According to HSE06-D3(BJ)//r2SCAN+rVV10 with a CCSD(T) cluster correction, the etch step (*O)3Si(OCH3) + H2O(g) → (*O)2Si(OCH3)(OH) + *OH (H2O breaking the Si-O back bond) on low-cristobalite SiO2(101) with 4.9 OCH3 per square nanometre (periodic slab with a lateral area of 1.63 nm²) (remark: r2SCAN+rVV10 missed its lab check on barriers) has an activation barrier relative to the adsorbed reactants of 1.95 eV, an ETS (relative to separated reactants) of 1.58 eV and an activation energy of the reverse reaction of 1.20 eV.